Nb2O5 (P2/m): theory against experiment

Highest zone-center phonon (calculated without LO-TO splitting). In the lab it is 995 cm⁻¹ (H, 298 K). Calculations give 806.6 cm⁻¹ with GGA-PBEsol.